| compound | method | remark | migration energy of the Te–vacancy pair on Ag sites along [001] [eV] |
|---|---|---|---|
| grain boundary diffusion of Te along the Σ5 (210)[001] symmetric tilt grain boundary in fcc Ag | r²SCAN | this method missed its lab check; may depend on the cell's width | 0.48 |